With DFT-r2SCAN, we obtain for half-Heusler TbNiSb (F-43m) an electron Frohlich coupling of 0.210, an electron polaron binding of 4.9 meV, a hole Frohlich coupling of 0.128, a hole polaron binding of 3.0 meV, a hole polaron mass of 0.35 m_e and a mean longitudinal polar phonon of 23 meV.
With r2SCAN+rVV10 and r2SCAN, we obtain for NbIrSe₄ (Cm) an electron Frohlich coupling of 0.267, an electron polaron binding of 6.2 meV, an electron polaron mass of 0.65 m_e and a mean longitudinal polar phonon of 23 meV.
With r2SCAN+rVV10 and r2SCAN, we obtain for Ba₂Cu₂ThSe₅ (C2/m) an electron Frohlich coupling of 1.34, an electron polaron binding of 28 meV, an electron polaron mass of 0.66 m_e, a hole Frohlich coupling of 1.66, a hole polaron binding of 34 meV and a hole polaron mass of 1.0 m_e.
Calculations on As₂Te₂O₉ (Cc) with DFT-r2SCAN yield an electron Frohlich coupling of 2.85, an electron polaron binding of 182 meV, an electron polaron mass of 1.7 m_e, a hole Frohlich coupling of 4.84, a hole polaron binding of 322 meV and a hole polaron mass of 10 m_e.